First-principles data

Within r²SCAN, tetragonal CsRbNa4O3 in I4mm is found to have a calculated density of 3.76 g/cm³, a signed distance to the hull of all other phases (positive above) of 15 meV atom⁻¹ and a cohesive energy (E_coh) of 2.84 eV per atom.
orthorhombic Th3NiIr2 in Cmcm (without spin polarization) was studied in r²SCAN, where its mean atomic volume equals 23.0 Å³ per atom.